Simulation summary

compound, system, theory, remark, dNN of Cd [Å]
"interstitial Cd atom in amorphous hydrogenated silicon nitride, a-SiN:H, containing 20 at.% H", "charge state 0, averaged over the lowest-energy site in each cell", r2SCAN meta-GGA, this method missed its lab check; the glass is a bond-switching model, 2.39